DFT results

| formula | case | theory | remark | shift in adsorption energy vs. the clean surface (positive if weaker) [eV] |
|---|---|---|---|---|
| O adsorbed as a single atom on Rh(111) carrying 2.5 CH3C(NCH3)2 fragments/nm² | 1.57 nm² cell, Me-amd: N,N'-dimethylacetamidinate | r²SCAN+rVV10//rev-vdW-DF2 | the same calculation in rev-vdW-DF2 missed its lab check on clean surfaces; the slab's lower magnetic state isn't used; the clean surface's cell may differ in width | -0.04 |
| Ni(tmeda)Cl2 adsorbed on Ni/Si-terminated NiSi(111) precovered with 2.6 N(CH3)2 per nm² | 1.54 nm² cell, tmeda: tetramethylethylenediamine | rev-vdW-DF2 | this method missed its lab check on clean surfaces; an adsorbed state may be short-lived; it may split as it lands; it binds differently on the clean surface | 1.36 |
| chd adsorbed on Ru(0001) precovered with 2.5 acac per nm² | 1.59 nm² cell, acac: acetylacetonate, chd: 1,3-cyclohexadiene | rev-vdW-DF2 | this method missed its lab check on clean surfaces; the clean surface's cell may differ in width | 1.11 |
| N2H4/Ir(111) precovered with hfac at a density of 1.9 nm⁻² | 1.61 nm² cell, hfac: hexafluoroacetylacetonate | RPBE//rev-vdW-DF2 | the same calculation in rev-vdW-DF2 missed its lab check on clean surfaces; the clean surface's cell may differ in width | -0.08 |
| SiH3N(CH3)2 adsorbed on Co/Si-terminated CoSi(100) precovered with 0.6 iPr-dad per nm² | 1.56 nm² cell, iPr-dad: 1,4-diisopropyl-1,4-diazabutadiene | rev-vdW-DF2 | this method missed its lab check on clean surfaces; it may split as it lands; an adsorbed state may be short-lived; the clean surface's cell may differ in width | 0.04 |
| Si3H8* on Si-terminated RhSi(011) (MnP prototype, b < a < c) at a preadsorbed Si coverage of 12.6 nm⁻² | 1.58 nm² cell | optB88-vdW//rev-vdW-DF2 | the same calculation in rev-vdW-DF2 missed its lab check on clean surfaces; an adsorbed state may be short-lived; it may split as it lands; the search may have missed a lower arrangement of the layer; it binds differently on the clean surface | 0.19 |
| SiHCl3 on Si-terminated Mo3Si(110) with 5.9 I atoms per nm² preadsorbed | 1.35 nm² cell | RPBE//rev-vdW-DF2 | the same calculation in rev-vdW-DF2 missed its lab check on clean surfaces; it binds differently on the clean surface | -0.05 |
| NH2NH adsorbed on Mo(110) already carrying 1.1 C6H6 adsorbates per square nanometre | 1.75 nm² cell | optB88-vdW//rev-vdW-DF2 | the same calculation in rev-vdW-DF2 missed its lab check on clean surfaces; the clean surface's cell may differ in width | 0.10 |
| Al(CH3)2Cl adsorbed on Al/Co-terminated CoAl(110) precovered with 6.6 Cl per nm² | 0.91 nm² cell | RPBE//rev-vdW-DF2 | the same calculation in rev-vdW-DF2 missed its lab check on clean surfaces; an adsorbed state may be short-lived; it may split as it lands; it binds differently on the clean surface | 1.74 |
| Ni(dmap)2 adsorbed on Al/Ni-terminated NiAl(110) precovered with 7.3 CH3 per nm² | 1.64 nm² cell, dmap: 1-dimethylamino-2-propoxide | r²SCAN+rVV10//rev-vdW-DF2 | the same calculation in rev-vdW-DF2 missed its lab check on clean surfaces; it binds differently on the clean surface | 1.65 |
| Sc(Me-amd)3 adsorbed on Al/Sc-terminated Al3Sc(111) precovered with 15.3 Al per nm² | 2.03 nm² cell, Me-amd: N,N'-dimethylacetamidinate | RPBE//rev-vdW-DF2 | the same calculation in rev-vdW-DF2 missed its lab check on clean surfaces; the surface itself rearranges; the layer rearranges into a higher form than its reference, and a lower one may exist; it binds differently on the clean surface | -0.54 |
| atomic H adsorbed on Si-terminated CoSi2(111) precovered with 2.7 Me-amd per nm² | 1.49 nm² cell, Me-amd: N,N'-dimethylacetamidinate | rev-vdW-DF2 | this method missed its lab check on clean surfaces; the layer rearranges into a lower form than its reference; the clean surface's cell may differ in width | 0.05 |